First-principles data

## SrPbZr3O8 in Cm
r2SCAN meta-GGA results
remark: doubtful
mean electron effective mass: 1.80 m_e

## ScIn3Si4O14 in R-3m
r2SCAN meta-GGA results
volume: 9.5 Å³/atom

## UO₂Br in Cmcm, #63, 2D sheet, 1 layer thick
LDA+U+SOC results
remark: doubtful
electron affinity: 5.92 eV

## Au₄Pd₂Sr in I4/mmm, #139, (100) facet, thickness t = 3.5 Å
HISS results
calculated band gap: 0.00 eV

## AgBC4N4 in P-43m, Cl substituting for C, 3.57% Cl
DD-RSH-CAM results
calculated widest gap near the Fermi level: 6.101 eV
calculated gap between filled and empty levels: 6.101 eV
net spin moment of the cell: 1 μB
largest spin moment on one atom: 0.646 μB

## Pd₆BBi₂ in Fm3̄m, #225, (111) facet, thickness t = 14.5 Å
DFT (PBEsol) results
calculated band gap: 0.00 eV

## Al₃CuAg in P3̄m1, #164, (112̄0) facet, thickness t = 8.4 Å
r2SCAN meta-GGA results
work function: 4.52 eV

## HfZr3Au2 in P4mm, (110) surface, 6.9 Å film
r2SCAN meta-GGA results
mean distance to the nearest neighbour: 2.863 Å
distance between the film's outermost nuclei: 4.776 Å
shortest distance between two atoms: 2.746 Å

## iridium oxide (IrO₂) in Pa3̄, #205, cadmium-for-iridium substitution (Cd(Ir)), doped with 6.25% cadmium
HISS results
density of states within about 0.4 eV of the Fermi level: 0.325 states/eV per atom

## ordered Sn₀.₅Ge₀.₅Te in Cm, #8, (010) facet, thickness t = 10.7 Å
HISS results
ionization energy: 4.86 eV

## Zn₂BeMgTe₄ in Pm, #6
DFT (PBEsol) results
volume: 27.6 Å³/atom

## Pd₃RhSc₄ in P4/mmm, #123, (110) facet, thickness t = 6.8 Å
r2SCAN meta-GGA results
surface energy: 1.38 J/m2

## Ga4NP2As in Cm, (010) surface, 3.7 Å film
PET-OMAD-S (machine-learned potential) results
surface energy: 0.58 J/m2

## NbHf₂S₃Te₃ in P3m1, #156
DFT-LDA results
density of states within about 0.4 eV of the Fermi level: 0.445 states/eV per atom

## Mo₁₀Ta in C2/m, #12
LDA (VWN) results
density of states within about 0.4 eV of the Fermi level: 0.607 states/eV per atom

## PtLaMg in P4/nmm, #129
DFT (PBEsol) results
bulk modulus: 78 GPa

## Zn₃NiSc₂ in R3̄m, #166, neutral scandium antisite on the zinc site (Sc(Zn)), relative to the pure elements, supercell of 24 atoms
r2SCAN meta-GGA results
formation energy: 0.92 eV

## NbBa₂Li₃N₄ in C2/c, #15, neutral missing niobium atom (v(Nb)), supercell size: 60 atoms
r2SCAN meta-GGA results
remark: doubtful: a label or description may not fit the structure that was computed
mean outward shift of the defect site's first shell of neighbours: 0.040 Å
largest shift of a host atom: 2.510 Å

## VNiO₄ in C2/c, #15
EV93 results
largest spin moment on one atom: 0.785 μB

## α-magnesium sesquicarbide, (001) facet, thickness t = 3.7 Å
r2SCAN meta-GGA results
electron affinity: 2.10 eV

## V₅Ba₅O₁₄ in P3̄m1, #164, yttrium-for-vanadium substitution (Y(V)) (site 1 of 3), 1/5 substitution
DFT-LDA results
density of states within about 0.4 eV of the Fermi level: 0.300 states/eV per atom
spin polarisation near the Fermi level: 64.33 %
net spin moment of the cell: 4.991 μB
largest spin moment on one atom: 1.673 μB

## LiNO3 in C2/c, Cl substituting for O, 1 in 18
DFT (PBEsol) results
remark: doubtful: it relaxed to a cell whose proportions differ from the given one's by over 8%
calculated widest gap near the Fermi level: 0.914 eV
calculated gap between filled and empty levels: 0.834 eV

## Sn₂CaO₃ in Pnma, #62, 2D sheet, number of layers: 2
HSE06+D3 results
cleavage energy: 0.29 J/m2

## Sc4Ru3Si in P4/mmm, (110) surface, 4.6 Å film
DFT (PBEsol) results
density of states within about 0.2 eV of the Fermi level: 0.954 states/eV per atom

## Pt12AuSb3 in P4/mmm, Zn substituting for Pt (site 1 of 5), 1 in 24
r2SCAN meta-GGA results
substitution energy: -1.01 eV

## V3Ir in Fm-3m, (110) surface, 6.3 Å film
optB88-vdW results
work function: 4.37 eV

## Al₂PtBa in Cmcm, #63, (001) facet, thickness t = 7.3 Å
PET-OMAD-S (machine-learned potential) results
surface energy: 0.96 J/m2

## PbCdS2 in P1, Al substituting for Cd (site 3 of 3), 1 in 6
r2SCAN meta-GGA results
remark: doubtful: it includes the strain energy of another functional's geometry
substitution energy: 0.19 eV

## Zn4SSe3 in Cm, (010) surface, 5.9 Å film
r2SCAN meta-GGA results
ionization energy: 6.01 eV

## InSbS in Cm, #8, 2D sheet, 1 layer thick
DFT-LDA results
hole mass (harmonic mean over directions): 0.888 m_e

## LiBaInCl6 in P312, neutral H interstitial, 27-atom cell
SCAN+rVV10 results
calculated widest gap near the Fermi level: 2.709 eV
calculated gap between filled and empty levels: 0.760 eV

## ZnPd₅ in P6̄2m, #189, (101̄0) facet, thickness t = 16.3 Å
r2SCAN meta-GGA results
calculated band gap: 0.00 eV